First-principles data

[DFT-r2SCAN] initially clean Mo(110) with 21.5 H atoms added per nm², recoil ejection of H from the surface, momentum imparted along the outward normal to the topmost atom, H, held to the surface by 2 H-Mo bonds, 0.84 nm² surface cell at 0 K: mean length of its H-Mo bonds to the surface (before the kick) = 1.88 Å, Bader charge of the kicked H (before the kick) = -0.31 e, mean Bader charge of the Mo bonded to it (before the kick) = 0.48 e